Crystal; Symmetry; Case; Theory; Tc (isotropic Migdal–Eliashberg) [K]
LaAuTl2; I4/mmm; -; isotropic Eliashberg theory in r²SCAN; 2.2
tetragonal Y2CdGe2; No. 127; -; isotropic Eliashberg theory in r²SCAN; 0.0
monoclinic TiGeSi; No. 15; -; isotropic Eliashberg theory in r²SCAN; 0.0
tetragonal Sc2MgZn3; No. 123; spin-orbit: if heavy; isotropic Eliashberg theory in r²SCAN; 0.0
monoclinic Ti4CN; No. 14; -; isotropic Eliashberg theory in r²SCAN; 0.2
monoclinic Zr5TaC6; No. 12; -; isotropic Eliashberg theory in r²SCAN; 0.2
orthorhombic Ti5ON4; No. 71; -; isotropic Eliashberg theory in PBEsol; 19.6
Zr3ON; C2/m; spin-orbit: if heavy; isotropic Eliashberg theory in r²SCAN; 4.4
orthorhombic Sc3IrB7; No. 63; -; isotropic Eliashberg theory in r²SCAN; 0.0
rhombohedral Y2N; No. 166; -; isotropic Eliashberg theory in r²SCAN; 1.2
tetragonal Pt2Ge; No. 139; -; isotropic Eliashberg theory in r²SCAN; 0.0
rhombohedral Th2SeI2; No. 166; -; isotropic Eliashberg theory in PBEsol; 0.0
rhombohedral Ti5C4N; No. 166; -; isotropic Eliashberg theory in r²SCAN; 0.6
monoclinic Ba2PdIn3; No. 8; -; isotropic Eliashberg theory in r²SCAN; 0.0
orthorhombic Sc3As2Se; No. 71; -; isotropic Eliashberg theory in r²SCAN; 0.0
hexagonal Pr3PdPt2Al3; No. 189; -; isotropic Eliashberg theory in r²SCAN; 1.3
orthorhombic La4Rh3Si; No. 25; -; isotropic Eliashberg theory in r²SCAN; 1.4
orthorhombic Zr3GeO; No. 63; -; isotropic Eliashberg theory in r²SCAN; 0.0
KSrNb2O6; P4/mmm; spin-orbit: if heavy; isotropic Eliashberg theory in r²SCAN; 0.0
trigonal MgTi2N3; No. 164; -; isotropic Eliashberg theory in r²SCAN; 12.1
rock-salt yttrium arsenide; -; -; isotropic Eliashberg theory in r²SCAN; 0.0
tetragonal Ti4ZnGa5; No. 83; -; isotropic Eliashberg theory in r²SCAN; 0.0
monoclinic Ba7Pd5; No. 12; -; isotropic Eliashberg theory in PBEsol; 0.0
cubic CaSmGa4; No. 216; -; isotropic Eliashberg theory in r²SCAN; 1.5
tetragonal Zr3Ru; No. 123; -; isotropic Eliashberg theory in PBEsol; 1.7
orthorhombic CaLa2Ru6P6; No. 71; -; isotropic Eliashberg theory in r²SCAN; 1.7
monoclinic HoRuSi2; No. 11; -; isotropic Eliashberg theory in r²SCAN; 0.7
tetragonal Mo3B2; No. 127; -; isotropic Eliashberg theory in r²SCAN; 6.8
tetragonal LaRhAuGe2; No. 129; -; isotropic Eliashberg theory in r²SCAN; 2.2
Sc4MgZn5; P4/mmm; spin-orbit: if heavy; isotropic Eliashberg theory in r²SCAN; 0.0
cubic MoSi; No. 198; -; isotropic Eliashberg theory in r²SCAN; 11.5
Ti2SiC; P63/mmc; -; isotropic Eliashberg theory in r²SCAN; 0.3